trigonal Na₂CdSTe (P3m1, no. 156) ([11̄00], [0001] shear strain component = +1.12%) was studied in MACE-MPA-0 (machine-learned potential), where its lowest q = 0 optical phonon frequency ν_opt (minus sign if imaginary) equals 67.00 cm^-1.
Within PET-MAD-S 1.6+D3(BJ) (machine-learned potential), tetragonal ordered CdS₀.₂₅Se₀.₅Te₀.₂₅ (I4̄2m, no. 121) is found to have a lowest q = 0 optical phonon frequency ν_opt (minus sign if imaginary) of 37.17 cm^-1, a κl,avg (300 K) of 4.469 W/(m K), a κ_lat ⊥ c at room temperature of 4.449 W/(m K), a c-axis κ_lat at room temperature of 4.509 W/(m K) and an average lattice thermal conductivity of the isotopically pure crystal at room temperature of 4.525 W/(m K).
Within r2SCAN, K2AcLaSe4 (P2/m) is found to have a lowest q = 0 optical phonon frequency ν_opt (minus sign if imaginary) of 52.73 cm^-1, a mean electronic dielectric constant ε∞ of 4.641 and a static refractive index n(0) averaged over directions of 2.154.
Within PBEsol, tetragonal Zr₆CB₅ (P4/mmm, no. 123) is found to have a lowest q = 0 optical phonon frequency ν_opt (minus sign if imaginary) of 70.54 cm^-1, a phonon-limited in-plane resistivity ρab at room temperature of 10.26 μΩ-cm, a ρc (phonon-limited, 300 K) of 13.75 μΩ-cm, a λep of 0.413 and an electron MFP at room temperature of 7.984 nm.
tetragonal Pd₂CuGa (P4/mmm, no. 123) was studied in PBEsol, where its lowest q = 0 optical phonon frequency ν_opt (minus sign if imaginary) equals 116.3 cm^-1.
Within PBEsol, triclinic ordered Cu₂ZnSnSe₃.₅S₀.₅ (P1, no. 1) (under an applied pressure of 3 GPa) is found to have a lowest q = 0 optical phonon frequency ν_opt (minus sign if imaginary) of 33.76 cm^-1.
Within optB88-vdW, La3RuSb (Pm-3m) is found to have a lowest q = 0 optical phonon frequency ν_opt (minus sign if imaginary) of 24.33 cm^-1.
Within PBEsol, tetragonal Zr₂CuH₂ (I4/mmm, no. 139) (lattice parameters set to Zr₂PdH₂ values) is found to have a lowest q = 0 optical phonon frequency ν_opt (minus sign if imaginary) of 127.5 cm^-1.
Within PBEsol, Ti2AgZnGa2 (P-6m2) (at 12 GPa) is found to have a lowest q = 0 optical phonon frequency ν_opt (minus sign if imaginary) of 64.62 cm^-1.
Within PBEsol, Zr5Ru (Cmmm) (on the lattice of Nb5Ru) is found to have a lowest q = 0 optical phonon frequency ν_opt (minus sign if imaginary) of 79.71 cm^-1.
tetragonal MgTiZn (P4/nmm, no. 129) was studied in N12, where its lowest q = 0 optical phonon frequency ν_opt (minus sign if imaginary) equals 97.99 cm^-1.
Within HSE12s, orthorhombic Nb₅Cr (Cmmm, no. 65) is found to have a lowest q = 0 optical phonon frequency ν_opt (minus sign if imaginary) of 123.6 cm^-1.